Calculated properties

Mo2CoS4 (space group C2/m), (100) surface, 16.9 Å film | RPBE | density of states within about 0.2 eV of the Fermi energy 0.574 states/eV per atom
BaCaZrTiO6 (space group F-43m) | mBJ (remark: doubtful) | hole effective mass (harmonic mean over directions) 1.394 m_e
ordered Cs0.5Rb0.5O (space group Imm2, orthorhombic), (100)-oriented surface, 6.3 Å film | HSE06@PBE | CBM depth below vacuum 1.10 eV
FeB-type titanium monosilicide, (001)-oriented surface, 7.5 Å film | vdW-DF-C09 (remark: doubtful: it includes the strain energy of another functional's geometry) | surface energy per unit area 2.93 J m-2
vacancy-ordered double perovskite rubidium hexachloropalladate | vdW-DF | calculated E_g (direct) 1.136 eV
ordered Hf0.5Ti0.5S2 (space group Pc, monoclinic), Cl_S defect (site 4 of 4), 1 in 16 | optB88-vdW (remark: doubtful: the run may have ended in a false, metastable or unconverged electronic or spin state) | M_tot per cell 0.001 μ_B | maximum atom-resolved spin moment 0.003 μ_B
HfSSe (space group P3m1, trigonal), P_Se defect, 1 in 9 | r²SCAN (remark: doubtful) | M_tot per cell 0.481 μ_B | maximum atom-resolved spin moment 0.078 μ_B
AsGa4P2Sb (space group R3m, rhombohedral), (11-20)-oriented surface, 6.1 Å film | GGA-PBE | CBM depth below vacuum 4.73 eV